{"compound": "cleavage of the Si-H bond of SiH₂(GeH₃)-H (a cluster model of SiGe) by HF₂⁻ with NH₄⁺ in aqueous solution", "system": "3 extra explicit H2O, [preassociated etchant] = 1 M, associative mechanism", "method": "ωB97M-V/SMD//B3LYP-D4", "remark": "this method missed its lab check", "G(reactant complex) − G(separated reactants) at 25 °C [kJ/mol]": 28.3, "free energy of TS1 with respect to the isolated reactants at 25 °C (Si–F formation with 2 H transfers) [kJ/mol]": 75.4, "free energy of the adduct intermediate relative to the isolated reactants at 25 °C [kJ/mol]": 61.1, "Gibbs free energy of TS2 (Si–H bond cleavage with H transfer) relative to the separated reactants at 25 °C [kJ/mol]": 76.9, "Gibbs energy ΔG of the post-reactive complex relative to the reactants at infinite separation (25 °C) [kJ/mol]": -55.9}
{"compound": "aqueous HO₂⁻ oxidizing the Si-Si bond of the silicon model cluster Si(OH)₃-Si(OH)₃", "system": "extra explicit H2O: 3, etchant: 1 mol/L, reaction type: multistep oxidation", "method": "ωB97M-V/SMD//B3LYP-D4", "remark": "this method missed its lab check", "G(reactant complex) − G(separated reactants) at 25 °C [kJ/mol]": -14.8, "Gibbs energy of activation for TS1 measured from the separated reactants (Si-O formation and H transfer, 25 °C) [kJ/mol]": 5.1, "G_rel (intermediate, scissile bond intact, 25 °C, zero at separated reactants) [kJ/mol]": -7.9, "ΔG(TS2) vs. separated reactants (Si–O forming, Si–Si and O–O breaking, 2 H transfers, 25 °C) [kJ/mol]": 10.4, "Gibbs energy ΔG of the post-reactive complex relative to the reactants at infinite separation (25 °C) [kJ/mol]": -620.9}
{"compound": "cleavage of the Si–O bond by H₃PO₄ in water for the Si(OH)₃-OSi(OH)₃ cluster model of SiO₂", "system": "no extra explicit waters, [etchant] = 1 mol/L, by an associative mechanism", "method": "ωB97M-V/C-PCM//B3LYP-D4", "remark": "this method missed its lab check", "G(reactant complex) − G(separated reactants) at 25 °C [kJ/mol]": -10.3, "Gibbs energy of activation for TS1 measured from the separated reactants (Si-O formation and H transfer, 25 °C) [kJ/mol]": 68.0, "free energy of the adduct intermediate relative to the isolated reactants at 25 °C [kJ/mol]": 64.5, "Gibbs energy ΔG of the post-reactive complex relative to the reactants at infinite separation (25 °C) [kJ/mol]": 24.6}
{"compound": "silicon nitride wet-etch step in which aqueous HF with H₃PO₄ breaks the Si-N bond of the model cluster Si(NHSiH₃)(NH₂)₂-NH₂", "system": "3 extra explicit H2O, [preassociated etchant] = 1 M, associative mechanism", "method": "ωB97M-V/C-PCM//B3LYP-D4", "remark": "this method missed its lab check", "G(reactant complex) − G(separated reactants) at 25 °C [kJ/mol]": -4.6, "first transition-state free energy referenced to the reactants at infinite separation (silicon–oxygen bond formation, 25 °C) [kJ/mol]": 13.6, "ΔG(INT1, adduct) at 25 °C relative to separated reactants [kJ/mol]": -63.7, "Gibbs free energy of TS2 (Si–F bond formation with H transfer) relative to the separated reactants at 25 °C [kJ/mol]": 18.8, "Gibbs free energy change from the separated reactants to the second intermediate, an adduct, at 25 °C [kJ/mol]": -74.2, "Gibbs free energy of the third intermediate (adduct) relative to the separated reactants at 25 °C [kJ/mol]": -87.9}
{"compound": "aqueous-phase reaction between HF₂⁻ and SiH(OSiH₃)₂–OSiH₃ (hydrogen silsesquioxane cluster model) that breaks the Si–O bond", "system": "associative attack at 1 molar etchant, with 3 more water molecules included explicitly", "method": "ωB97M-V/C-PCM//B3LYP-D4", "remark": "this method missed its lab check", "G(reactant complex) − G(separated reactants) at 25 °C [kJ/mol]": 43.9, "ΔG(INT1, adduct) at 25 °C relative to separated reactants [kJ/mol]": 43.1, "G(TS2, 2 H transfers) − G(separated reactants) at 25 °C [kJ/mol]": 60.2, "Gibbs free energy change from the separated reactants to the second intermediate, an adduct, at 25 °C [kJ/mol]": 45.3, "Gibbs free energy of the third intermediate (adduct) relative to the separated reactants at 25 °C [kJ/mol]": 49.2, "free energy at 25 °C of the third activated complex (cleavage of the Si-O bond) with the separated reactants taken as zero [kJ/mol]": 52.2}
{"compound": "aqueous cleavage of the Si-O bond of Si(C(CH3)3)(CH3)2-OSiH3 (a cluster model of a silylated oxide or low-k film) by HF with H3O⁺", "system": "microsolvated by 3 additional H2O, c(preassociated etchant) = 1 mol/L, direct path without an adduct", "method": "ωB97M-V/SMD//B3LYP-D4", "remark": "this method missed its lab check", "G(reactant complex) − G(separated reactants) at 25 °C [kJ/mol]": 21.1, "ΔG(TS) vs. isolated reactants at 25 °C (Si–F formation, Si–O scission, 3 H transfers) [kJ/mol]": 99.3, "Gibbs energy ΔG of the post-reactive complex relative to the reactants at infinite separation (25 °C) [kJ/mol]": 8.7}
{"compound": "Si–O bond scission in Si(CH₃)(OH)₂-OSiH₃, a molecular model of low-k organosilicate glass, via acidic hydrolysis with H₃O⁺ in water", "system": "1 extra explicit H2O, 1 M etchant, associative mechanism", "method": "LC-ωPBE-D3(BJ)/SMD//B3LYP-D4", "remark": "this method missed its lab check; with so few waters the separated reactants lie too high, so the etchant seems too reactive", "G(reactant complex) − G(separated reactants) at 25 °C [kJ/mol]": 21.1, "Gibbs energy of activation for TS1 measured from the separated reactants (Si-O formation and H transfer, 25 °C) [kJ/mol]": 77.4, "free energy of the adduct intermediate relative to the isolated reactants at 25 °C [kJ/mol]": 76.8, "ΔG(separated reactants → TS2) for Si–O bond cleavage with transfer of hydrogen at 25 °C [kJ/mol]": 81.0, "Gibbs energy ΔG of the post-reactive complex relative to the reactants at infinite separation (25 °C) [kJ/mol]": 45.3}
{"compound": "aqueous-phase reaction in which H₂O₂ oxidizes the Si-H bond of a SiH(GeH₃)(OH)-H cluster used to model SiGe", "system": "extra explicit H2O: 3, etchant: 1 mol/L, reaction type: multistep oxidation", "method": "LC-ωPBE-D3(BJ)/SMD//B3LYP-D4", "remark": "this method missed its lab check", "G(reactant complex) − G(separated reactants) at 25 °C [kJ/mol]": 25.4, "free energy of the adduct intermediate relative to the isolated reactants at 25 °C [kJ/mol]": 81.9, "ΔG(25 °C) for separated reactants → TS2 (Si–H and O–O cleavage with H–O formation and H transfer) [kJ/mol]": 144.9, "Gibbs energy ΔG of the post-reactive complex relative to the reactants at infinite separation (25 °C) [kJ/mol]": -427.4}